First-principles data

Mn3RuSn8 in P422 by DFT-r2SCAN -> magnetic moment 0.81 Bohr magnetons per atom